First-principles data

r2SCAN+rVV10 gives BaAg2GeSe4 (I222) an isochoric specific heat at 298 K of 0.259 J/(g K). r²SCAN predicts that CaInGaF6 (P312) has a refractive indices for light polarised (across c) of 1.557 and a refractive indices for light polarised (along c) of 1.551. r²SCAN gives Tl2Cu2NpS4 (C2/m) (at 300 K) a median speed (heat carriers along the worst direction) of 1.0 km/s and a median lifetime (heat carriers along the worst direction) of 13 ps. r²SCAN gives BaGeTeO6 (P312) a vibrational free energy (50 K) of 71 meV/atom, a vibrational free energy (100 K) of 70 meV/atom, a vibrational free energy (200 K) of 60 meV/atom, a vibrational free energy (298 K) of 44 meV/atom, a vibrational free energy (600 K) of -41 meV/atom and a vibrational free energy (1000 K) of -208 meV/atom.